First-principles data

| compound | symmetry | functional | remark | formation energy referenced to the C2/m phases of Bi2Ti4O11 and Sb2Ti4O11 [meV/atom] |
|---|---|---|---|---|
| BiSbTi4O11 | Cm, #8 | HSE | doubtful: the cell and its end members may not have kept one structure | -0.626 |